VPd12Au3 in P4/mmm by r2SCAN -> magnetization M 0.00 μ_B/atom